First-principles data

HSE06 hybrid DFT gives Hg replacing Ga in IGZO (InGaZnO4) (P2/m) (ordered-cation model, N↑ − N↓ equivalent to 0 μB at q = +1 and 1 μB at q = 0) (remark: such values missed their lab check) an emission bandwidth at 0 K for electron capture by a center of charge +1 of 0.50 eV.

HSE06-D3(BJ)//r2SCAN+rVV10 with a CCSD(T) cluster correction predicts that the etch step (*O)Si(CH3)3 + H2O(g) → *OH + Si(CH3)3(OH)(g) (H2O breaking the last Si-O back bond) on low-cristobalite SiO2(101) carrying 4.9 single silanol (≡Si–OH) sites per nm² (lateral cell size: 1.63 nm²) (remark: r2SCAN+rVV10 missed its lab check on barriers) has an E_act (adsorbed reactants → TS) of 1.83 eV, a barrier height relative to the separated reactants of 1.22 eV and an E(TS) − E(adsorbed products) of 1.61 eV.

HSE06-D3//r2SCAN+rVV10 predicts that AlMe3 adsorbed on amorphous HfO2 with 6.7 OH per nm² (undissociated, 0.84 molecules/nm²) (remark: not checked against measurements; one small patch, and a learned potential made the glass; a bond of the surface opens) has an adsorption energy relative to ½ Al2Me6 of -1.16 eV.